Ba(C<sub>2</sub>H<sub>2</sub>O<sub>4</sub>)(C<sub>2</sub>O<sub>4</sub>)·2H<sub>2</sub>O (C2/c, monoclinic), negative charge carriers (e⁻) by HSE06 + SOC (remark: The electrons are so heavy that they may hop rather than move in bands, which the calculation assumes) → Seebeck coefficient at 600 K and a carrier concentration of 1e+18 cm⁻³ -790 uV/K, Seebeck coefficient at 600 K and a carrier concentration of 1e+19 cm⁻³ -591 uV/K, Seebeck coefficient at 600 K and a carrier concentration of 1e+20 cm⁻³ -392 uV/K, Seebeck coefficient at 600 K and a carrier concentration of 1e+21 cm⁻³ -186 uV/K